First-principles data

AlGe2Bi (I-42d) was studied in r2SCAN+rVV10, where its modulus of rigidity equals 31 GPa and its modulus of elasticity equals 79 GPa.

Within r²SCAN, CoSc2Ge2 (C2/m) is found to have an average volume per atom of 17.0 Å³ per atom.

RbF·H2O (Pnma) was studied in HSE06, where its computed energy band gap equals 7.60 eV.

Within r²SCAN, Ti3Zr3N (Fd-3m) is found to have a spin polarization of the current (negative for minority spin) of -8 %, a smallest principal plasma frequency of 1.52 eV, an ω_p (maximum over directions) of 1.52 eV, a ρλ product of 36.3 10⁻¹⁶ Ω m², a resistivity × electron MFP, best axis of 36.3 10⁻¹⁶ Ω m² and a resistivity × electron MFP, worst axis of 36.3 10⁻¹⁶ Ω m².